DFT results

- In4GaAs2P3 (I-4m2): SevenNet-0 (machine-learned potential) (remark: without LO-TO splitting) highest optical phonon frequency at Γ 305 cm^-1